formula & space group & system & functional & remark & result \\
\hline
Cr & Im-3m & +0.5% biaxial strain in the (001) plane & TPSS & - & density of electronic states g(E) within roughly 0.2 eV on either side of the Fermi level 0.685 states/eV per atom; average electron speed at the Fermi level 5.350 10⁵ m/s; total energy per atom referenced to zero strain 0.984 meV/atom; average in-plane stress (tensile positive) 2.883 GPa \\
Ru$_{7}$V & Fm$\bar{3}$m & at the lattice parameters of VNi$_{7}$ & HSE06 & doubtful & density of electronic states g(E) within roughly 0.2 eV on either side of the Fermi level 0.589 states/eV per atom \\